Simulation summary

Calculations on Cl2Pb2Te (Pnma, #62) with r²SCAN+rVV10 yield a volume of 31.4 Å³/atom. Calculations on Cd2MgTe3 (Cc, #9) with HSE06 hybrid DFT yield a computed least direct gap of 2.06 eV and a computed band gap with spin-orbit coupling of 1.78 eV. Calculations on CsLiO4Te (I-4, #82) with HSE06 hybrid DFT yield a computed least direct gap of 4.91 eV. With r²SCAN+rVV10, we obtain for CuInSnSe4 (I-4) a bulk modulus of 37 GPa. With r2SCAN meta-GGA, we obtain for Bi3In5 (I4/mcm, #140) a net moment of 0.00 μB/atom. With r2SCAN meta-GGA, we obtain for the (11-20) facet of BiSc2Se (R-3m, #166) (remark: on (11−20), next to Sc) a barrier to splitting adsorbed NH3 in r2SCAN of 0.80 eV, a transition-state energy for splitting NH3 in r2SCAN of -0.453 eV and an energy of NH3's fragments side by side in r2SCAN of -2.17 eV. With r²SCAN+rVV10, we obtain for the (210) surface of La2ZnO4 (Pnma) an ionization energy of 5.01 eV. Calculations on Cu8HHfMg3 (Cm, #8) with r2SCAN meta-GGA yield a density of 7.33 g/cm³, a cohesive energy of 3.58 eV/atom and a states at Fermi level of 0.316 per eV per atom. Calculations on Ca3CdFe12O48Ti16 (R3, #146) with r²SCAN+U yield an energy of formation of -2.72 eV/atom. Calculations on the (11-2) surface of Dy2PdGe (P21/m) with r2SCAN meta-GGA yield a surface energy of 1.09 J/m2. With r2SCAN meta-GGA, we obtain for the (301) facet of InKTe2 (I4/mcm, #140) a surface energy of 0.27 J/m2. Calculations on AsHfSi (P4/nmm, #129) with r2SCAN meta-GGA yield a shear modulus of 87 GPa and a Young's modulus of 213 GPa.